Crystal & Case & Functional & Remark & Result \\
\hline
bare a-InGaZnO4 & surface O atom (bonded to H and 2 Ga; 0.4 Å below the adsorbate-free surface's top heavy atom) beside reacted EtSH (split into C2H5S (on Zn) and H (on O)), coverage = 0.86/nm2 & PBEsol ΔSCF on r2SCAN+rVV10 geometries & its lab check passed, but had no case like this; one small patch, and a learned potential made the glass; other products may be lower & O 1s BE (vs. E_vac of the adsorbate-free surface, one-point calibration to experiment) 539.05 eV; O 1s CLS relative to the substrate component 2.97 eV \\
amorphous HfO2 surface at a coverage of 6.7 OH per nm² & surface O atom (bonded to 2 Hf, and to Al of the adsorbate; 1.6 Å below the adsorbate-free surface's top heavy atom) beside intact adsorbed AlCl3, coverage = 0.84/nm2 & PBEsol ΔSCF on r2SCAN+rVV10 geometries & its lab check passed, but had no case like this; one small patch, and a learned potential made the glass; a bond of the surface opens & O 1s BE (vs. E_vac of the adsorbate-free surface, one-point calibration to experiment) 535.32 eV; O 1s CLS relative to the substrate component 0.81 eV \\
clean (001) face of TiO2 in the anatase structure & surface O atom (bonded to 3 Ti; 0.9 Å below the surface's top heavy atom; one of 9 alike) & r2SCAN ΔSCF on r2SCAN+rVV10 geometries & the real surface's full reconstruction is left out & O 1s core-electron binding energy (CEBE) relative to vacuum after calibration to a single measured line 535.08 eV; O 1s CLS relative to the substrate component -0.04 eV; initial-state term of ΔEB(O 1s) relative to the substrate line -0.21 eV; relaxation contribution to the O 1s chemical shift with respect to the substrate peak 0.17 eV \\
0.25 ML O(hcp)/Ru(0001)-(2×2) & O atom (bonded to C and Si; one of 2 alike) of intact adsorbed Si(OEt)4, coverage = 0.99/nm2 & RPBE ΔSCF on r2SCAN+rVV10 geometries & its lab check passed, but had no case like this; the hole is probably overscreened in this small cell & O 1s XPS peak position on a Fermi-referenced binding-energy scale calibrated with one measured line 532.56 eV \\
HfO2/SiO2 on Si0.75Ge0.25(001) pseudomorphically strained to Si & mean line of the regular O atoms inside the amorphous SiO2 on the channel's upper face in a stack & HSE06 ΔSCF & one small model of the interface; the alloy is an ordered stand-in & O 1s XPS binding energy from the valence-band edge of Si0.75Ge0.25, calibrated with one measured peak 532.23 eV \\
hydroxylated (-111) surface of monoclinic ZrO2 with 4.5 bridging OH groups per nm² & O atom (in C2F3O2; bonded to C; accepting 2 H bonds from O) of reacted CF3COOH (split into C2F3O2 (on Zr) and H (on O)), coverage = 0.75/nm2 & HSE06 ΔSCF on r2SCAN+rVV10 geometries & its lab check passed, but had no case like this; other products may be lower & O 1s BE (vs. E_vac of the adsorbate-free surface, one-point calibration to experiment) 537.10 eV; O 1s CLS relative to the substrate component 2.46 eV \\
amorphous SiO2 after drying, with 1.4 free OH/nm² and exposed, strained Si centers & surface O atom (bonded to Si, and to Si of the adsorbate; 0.9 Å below the adsorbate-free surface's top heavy atom) beside reacted SiH2(NEt2)2 (split into C4H12NSi (on O) and C4H10N (on Si)), coverage = 0.69/nm2 & r2SCAN ΔSCF on r2SCAN+rVV10 geometries & its lab check passed, but had no case like this; one small patch, and a learned potential made the glass; the surface is metastable, as it has a lower form; other products may be lower & O 1s BE (vs. E_vac of the adsorbate-free surface, one-point calibration to experiment) 537.86 eV; O 1s CLS relative to the substrate component -0.30 eV; initial-state term of ΔEB(O 1s) relative to the substrate line -0.12 eV; relaxation contribution to the O 1s chemical shift with respect to the substrate peak -0.18 eV \\
Cl-covered Si(100)-p(2×1) with all dimers doubly occupied (one Cl per dimer Si) & O atom (bonded to Ru, and to Si of the surface; one of 2 alike) of intact adsorbed RuO4, coverage = 0.85/nm2 & r2SCAN ΔSCF on r2SCAN+rVV10 geometries & its lab check passed, but had no case like this; at best metastable, as a reacted form is lower; a bond of the surface opens; less sure, as electrons probably drifted into a level that the hole pulls down & O 1s BE (vs. E_vac of the adsorbate-free surface, one-point calibration to experiment) 536.39 eV \\